{"compound": "Ga3Te2Se", "system": "Sb(Te) (site 4 of 4) in a sheet, 12.5% Sb", "method": "PBEsol", "vacuum work function [eV]": 5.07}
{"compound": "rock-salt ScS", "space_group": "Fm-3m", "system": "(001) surface, 10.3 Å film", "method": "r2SCAN", "vacuum work function [eV]": 2.66}
{"compound": "Ge2Sn", "space_group": "P-3m1, trigonal", "system": "(10-11) surface plane, 3.5 Å film, hydrogen-capped", "method": "PBE", "vacuum work function [eV]": 4.49}
{"compound": "TiTaRu2", "space_group": "Fm-3m", "system": "(110) surface, 6.6 Å film", "method": "PBEsol", "vacuum work function [eV]": 4.66}
{"compound": "B20 RuSi", "system": "(0 0 1) surface plane, 9.4 Å film", "method": "PBEsol", "vacuum work function [eV]": 4.69}
{"compound": "Mn2ZnAl", "space_group": "P4/mmm", "system": "(110) surface, 7.7 Å film", "method": "PBEsol", "vacuum work function [eV]": 4.46}
{"compound": "tin arsenide Sn4As3", "space_group": "R-3m, rhombohedral", "system": "(10-11) surface plane, 7.2 Å film", "method": "PBE", "vacuum work function [eV]": 4.33}
{"compound": "intermetallic CuZn", "space_group": "R-3m, rhombohedral", "system": "(11-20) surface plane, 6.6 Å film", "method": "r2SCAN", "vacuum work function [eV]": 4.28}
{"compound": "silver iron arsenide AgFeAs", "space_group": "P4/nmm, tetragonal", "system": "(0 0 1) surface plane, 6.0 Å film", "method": "r2SCAN", "remark": "doubtful", "vacuum work function [eV]": 3.51}
{"compound": "Hf3C2N", "space_group": "Immm, orthorhombic", "system": "(0 1 0) surface plane, 6.8 Å film", "method": "PBEsol", "vacuum work function [eV]": 3.23}
{"compound": "zirconium titanium silicide ZrTiSi4", "space_group": "P2_1/m, monoclinic", "system": "(0 1 0) surface plane, 7.3 Å film", "method": "PBEsol", "vacuum work function [eV]": 4.41}
{"compound": "Pt2GeSi", "space_group": "P2_1/c, monoclinic", "system": "(0 0 1) surface plane, 3.7 Å film", "method": "PBEsol", "vacuum work function [eV]": 4.94}